Simulation summary

PBEsol+SOC run on NaCl-type magnesium selenide finished: calculated bandgap energy = 1.6 eV [experimental value: MgSe (zinc blende, F-43m): band gap = 4.05 eV (300 K)]
HSE run on orthorhombic NaLuTi2O6 [Amm2, no. 38], under 7.5 GPa pressure finished: calculated bandgap energy = 3.9 eV
revPBE run on WC-type zirconium monotelluride finished: calculated bandgap energy = 0.0 eV
RPBE run on rhombohedral BaTi3O6 [R32, no. 155] finished: calculated bandgap energy = 0.0 eV